Q: What does HSE06 on r2SCAN+rVV10 geometries give for monoclinic (P21/c) Hf0.5Zr0.5O2 with La on 12.5% and Ti on 6.25% of cation sites and compensating vacancies on 3.12% of O sites (cell and ions relaxed to zero stress, single Hf13Zr13La4Ti2O62 SQS cell) (remark: not checked against measurements)?
A: The computed band gap (counting any defect levels) is 4.56 eV.